Relaxed structures from a DFT study of cleavage through a sheet of Bi on Rh sites in the (111) plane of Rh (Fm-3m); 4.0 Bi per nm² or 1 per 4 primitive cells of the plane, neutral cell, cut between atomic planes 2.19 Å apart

They can include metastable forms, forms that only their symmetry keeps from distorting, and reference structures, such as a clean host or a free molecule. Many lattices were held, and may come from another functional. Learned potentials proposed many of the starting structures, and made any amorphous part.

A slab (1 Bi and 27 Rh atoms), relaxed in r2SCAN with the first 4 atoms held:
28
Lattice="5.3743 0 0 2.6871 4.6543 0 0 0 25.7" pbc="T T F"
Rh 1.344 0.775 12.832
Rh 4.031 0.775 12.832
Rh 2.687 3.103 12.832
Rh 5.375 3.103 12.832
Rh 1.344 0.775 6.299
Rh 4.031 0.773 6.306
Rh 2.685 3.104 6.306
Rh 5.377 3.104 6.306
Rh 2.688 1.552 8.446
Rh 5.374 1.552 8.446
Rh 4.031 3.878 8.446
Rh 6.718 3.878 8.451
Rh 0.001 0 10.624
Rh 2.686 0 10.624
Rh 1.344 2.326 10.624
Rh 4.031 2.327 10.628
Rh 2.689 1.552 15.035
Rh 5.373 1.552 15.035
Rh 4.031 3.877 15.035
Rh 6.718 3.878 15.009
Rh 0.01 0.005 17.216
Rh 2.677 0.005 17.216
Rh 1.344 2.315 17.216
Rh 4.031 2.327 17.214
Rh 4.031 0.786 19.356
Rh 2.697 3.097 19.356
Rh 5.365 3.097 19.356
Bi 1.344 0.775 20.132

A periodic cell of the crystal with a sheet of the guest (BiRh27), relaxed in r2SCAN:
{"group": "R-3m", "cell": {"a": 5.374, "c": 46.724}, "sites": [["Bi", "3a", 0, 0, 0], ["Rh", "6c", 0, 0, 0.143], ["Rh", "6c", 0, 0, 0.2852], ["Rh", "6c", 0, 0, 0.4303], ["Rh", "9e", 0, 0.5, 0], ["Rh", "18h", 0.0003, 0.5002, 0.8569], ["Rh", "18h", 0.0006, 0.5003, 0.4292], ["Rh", "18h", 0.0055, 0.5028, 0.2838]]}
